Relaxed structures from a DFT study of these cases:
- an O vacancy with added F near the interface of monoclinic HfO2(001) on amorphous SiO2
- an O vacancy near the interface of monoclinic HfO2(001) on amorphous SiO2

They can include metastable forms and reference structures, such as a clean host or a free molecule. Learned potentials proposed many of the starting structures, and made any amorphous part.

A periodic cell (FHf50O177Si39, charge -1), relaxed in HSE06:
267
Lattice="11.4649 0 0 0.1224 11.5557 0 0 0 26.6217" pbc="T T T"
O 10.511 1.844 0.119
O 0.543 4.094 0.06
O 2.884 8.66 0.108
O 7.949 8.845 0.116
O 3.467 11.338 0.1
O 1.183 6.748 0.216
O 6.17 4.168 0.314
O 2.79 2.31 0.524
O 9.641 5.307 0.525
O 0.593 9.318 0.531
O 7.468 0.269 0.628
Hf 5.699 11.42 0.691
O 5.45 7.032 0.78
Hf 3.54 6.795 0.973
Hf 10.004 9.024 0.994
Hf 0.794 2.24 1.238
Hf 7.766 4.497 1.262
Hf 9.133 0.799 1.426
Hf 4.739 3.209 1.404
Hf 0.131 5.596 1.595
Hf 2.412 10.114 1.571
Hf 6.822 8.006 1.692
O 1.2 0.326 1.79
O 8.32 2.693 1.82
O 3.615 4.907 1.755
O 5.856 9.748 1.893
O 10.629 7.361 2.014
O 5.475 1.454 2.362
O 10.133 10.697 2.414
O 0.91 3.786 2.547
O 7.745 6.179 2.466
O 3.286 8.368 2.575
O 8.62 8.678 2.736
O 10.827 1.75 2.752
O 6.307 4.026 2.827
O 1.684 6.283 2.813
O 3.858 10.972 2.796
O 3.558 2.868 3.239
O 10.328 5.123 3.231
O 8.15 0.565 3.297
O 1.251 9.751 3.283
O 5.899 7.601 3.503
Hf 0.214 0.01 3.679
Hf 7.147 2.3 3.7
Hf 2.619 4.63 3.704
Hf 9.494 6.977 3.732
Hf 4.835 9.36 3.762
Hf 3.969 1.063 4.046
Hf 1.76 7.939 4.143
Hf 8.669 10.308 4.127
Hf 10.86 3.359 4.171
Hf 6.321 5.701 4.187
O 1.934 0.804 4.41
O 8.856 3.043 4.51
O 4.322 5.421 4.457
O 6.657 10.042 4.466
O 11.219 7.569 4.579
O 5.864 1.331 5.037
O 1.306 3.649 5.095
O 8.219 5.944 5.118
O 10.55 10.564 5.072
O 3.634 8.267 5.154
O 11.153 1.473 5.364
O 6.606 3.791 5.377
O 2.062 6.086 5.394
O 8.955 8.401 5.395
O 4.38 10.73 5.36
O 3.593 2.029 5.909
O 1.354 8.965 5.929
O 8.283 11.296 5.949
O 10.491 4.39 5.952
O 5.956 6.598 6.057
Hf 1.593 1.732 6.309
Hf 6.282 10.954 6.315
Hf 8.477 4.056 6.355
Hf 3.923 6.372 6.368
Hf 10.845 8.632 6.38
Hf 5.319 2.755 6.719
Hf 9.903 0.416 6.76
Hf 0.769 5.069 6.788
Hf 7.69 7.373 6.821
Hf 3.088 9.666 6.758
O 2.095 11.438 7.037
O 8.963 2.228 7.135
O 4.336 4.523 7.083
O 6.703 9.139 7.122
O 11.308 6.864 7.243
O 6.201 1.036 7.66
O 1.631 3.351 7.688
O 3.983 7.968 7.744
O 10.881 10.275 7.693
O 8.559 5.66 7.759
O 4.767 10.512 7.949
O 0.088 1.274 7.999
O 7.018 3.617 7.971
O 2.44 5.914 8.001
O 9.349 8.209 8.08
O 4.293 2.437 8.525
O 1.997 9.315 8.515
O 8.829 0.082 8.572
O 11.142 4.708 8.594
O 6.686 7.075 8.686
Hf 7.892 1.873 8.92
Hf 3.327 4.218 8.944
Hf 1.063 11.101 8.932
Hf 5.631 8.819 8.996
Hf 10.231 6.517 9.09
Hf 4.707 0.583 9.274
Hf 0.115 2.902 9.377
Hf 7.112 5.223 9.417
Hf 2.493 7.54 9.444
Hf 9.362 9.839 9.471
O 2.679 0.35 9.592
O 5.109 4.919 9.744
O 9.605 2.468 9.847
O 7.347 9.589 9.775
O 0.513 7.059 9.952
O 6.57 0.854 10.265
O 1.986 3.215 10.255
O 4.415 7.703 10.304
O 11.263 10.139 10.291
O 8.978 5.382 10.374
O 7.32 3.313 10.522
O 2.846 5.597 10.582
O 5.038 10.226 10.598
O 0.432 1.022 10.684
O 9.681 7.941 10.778
O 4.304 1.641 11.011
O 2.101 8.772 11.066
O 11.203 3.889 11.223
O 8.968 10.898 11.274
Hf 2.358 1.327 11.433
O 6.749 6.141 11.45
Hf 9.176 3.621 11.588
Hf 4.728 5.959 11.55
Hf 6.972 10.478 11.656
Hf 6.065 2.246 11.8
Hf 0.153 8.214 11.778
Hf 1.483 4.647 11.992
Hf 10.789 11.474 12.021
Hf 3.654 9.512 12.102
O 2.668 11.184 12.273
O 5.015 3.974 12.357
Hf 8.396 7.069 12.382
O 7.417 8.771 12.417
O 1.508 6.738 12.554
O 9.509 1.675 12.741
O 2.498 2.968 12.786
O 11.04 9.733 12.842
O 7.096 0.684 12.88
O 4.166 7.508 12.884
O 7.529 3.106 13.056
O 9.278 4.952 13.083
O 5.223 10.662 13.141
O 10.503 7.017 13.159
O 3.284 5.281 13.253
O 4.766 1.842 13.514
Si 3.886 3.517 13.475
Si 8.141 1.722 13.618
O 0.402 4.692 13.63
Si 2.772 6.928 13.592
O 0.198 0.598 13.674
O 2.335 8.856 13.725
Si 10.55 5.536 13.925
Si 4.815 0.324 14.188
O 8.113 6.987 14.369
O 3.384 0.098 14.873
O 3.885 3.602 15.052
Si 11.337 0.336 15.212
O 8.051 1.597 15.225
O 2.446 7.027 15.212
Si 1.932 8.598 15.286
O 5.847 0.324 15.432
O 10.381 5.365 15.529
O 9.187 9.112 15.493
O 0.364 8.762 15.608
F 10.588 1.587 15.843
Si 8.329 7.741 15.756
Si 10.595 9.811 15.907
O 1.186 0.23 16.164
Si 6.762 1.388 16.218
Si 2.79 11.191 16.225
O 2.758 9.57 16.288
O 5.992 2.799 16.449
O 6.88 8.023 16.403
Si 4.589 3.611 16.477
O 4.793 5.167 16.819
O 9.055 6.919 16.979
Si 10.257 5.852 17.055
O 3.394 0.267 17.523
O 3.519 2.942 17.472
O 0.156 6.586 17.533
O 10.5 10.028 17.524
O 4.627 7.714 17.605
O 7.138 0.785 17.667
Si 6.115 8.352 17.764
Si 4.208 6.18 17.928
O 6.24 9.941 17.917
O 2.632 6.039 18.141
O 10.015 4.69 18.202
Si 3.112 1.649 18.326
O 1.559 1.726 18.716
Si 1.191 6.379 18.748
Si 7.053 11.091 18.696
Si 10.15 10.522 19.002
O 6.682 7.711 19.161
O 8.54 10.666 19.196
O 10.788 0.356 19.318
O 4.959 5.722 19.284
O 4.069 1.675 19.61
O 1.288 7.715 19.632
Si 10.713 4.365 19.656
O 0.652 5.173 19.683
Si 0.398 1.451 19.801
O 11.019 2.814 19.951
O 10.747 9.424 20.041
O 6.084 11.398 19.954
Si 6.154 6.472 20.05
O 7.384 5.476 20.314
Si 0.736 8.91 20.532
O 1.855 10.092 20.462
Si 4.867 0.781 20.675
O 9.796 4.843 20.907
O 1.161 0.966 21.173
O 3.692 0.004 21.521
O 5.808 1.756 21.535
Si 8.335 5.025 21.536
O 5.497 6.87 21.491
Si 2.213 11.233 21.567
O 5.229 4.24 21.991
O 7.746 3.615 22.141
O 0.599 8.46 22.085
Si 6.242 3.038 22.38
Si 5.049 5.745 22.567
O 8.314 6.205 22.673
O 1.744 10.617 23.015
O 3.56 5.871 23.118
Si 0.778 9.345 23.422
O 6.066 2.514 23.911
O 6.022 5.866 23.851
Si 7.421 6.628 23.976
O 10.805 9.832 23.954
O 7.145 8.189 24.248
O 10.149 0.711 24.348
O 11.26 2.991 24.429
O 1.722 4.698 24.363
O 8.306 10.419 24.504
O 3.541 1.455 24.599
Si 3.229 5.205 24.567
O 1.358 8.432 24.618
O 10.728 5.507 24.766
Si 9.831 10.773 24.814
Si 4.815 2.458 24.911
O 4.147 3.915 24.933
Si 0.351 4.368 25.075
Si 11.112 1.621 25.224
O 8.17 6.042 25.287
Si 7.295 9.426 25.302
O 1.146 1.08 25.684
O 3.453 6.242 25.723
O 5.966 10.213 25.717
Si 9.7 6.223 25.78
Si 2.781 1.109 25.993
O 10.155 7.729 26.017
Si 1.388 8.231 26.213
O 5.219 1.85 26.376
O 9.99 10.766 26.429
